HSE06 gives an Al atom (bonded to 4 O at 1.70 to 1.93 Å; 2.6 Å from the defect's centre; 3.0 Å into the amorphous Al2O3 from the interface) at an O vacancy (charge +2; 0.6 Å into the amorphous Al2O3 from the interface) in a stack of amorphous Al2O3 on amorphous SiO2 (remark: one small model of the interface) an intrinsic-atomic-orbital (IAO) charge of Al (ground state) of 1.40 e.